{"compound": "trigonal Pb3S2Se", "space_group": "P-3m1", "system": "Se-site Bi (Bi_Se), 1 in 4", "method": "r2SCAN", "calculated gap between filled and empty levels [eV]": 0.000}
{"compound": "tetragonal zinc germanium phosphide", "space_group": "P-4m2", "system": "neutral vacant Zn site (Va_Zn), 32-atom cell", "method": "PBEsol", "calculated gap between filled and empty levels [eV]": 0.000}
{"compound": "trigonal AlInPSb", "space_group": "P3m1", "system": "neutral Al-on-In antisite defect (Al_In), 36-atom cell", "method": "PBEsol", "calculated gap between filled and empty levels [eV]": 0.023}
{"compound": "Sb2STe2", "space_group": "P3m1", "method": "HSE06", "calculated gap between filled and empty levels [eV]": 0.123}